Computed values

HISS run on Ba2Mg2Ga (C2/c, No. 15), (010) surface plane, slab thickness = 11.1 Å finished: electronic DOS in a window of about ±0.2 eV centered on the Fermi energy = 0.618 states/eV per atom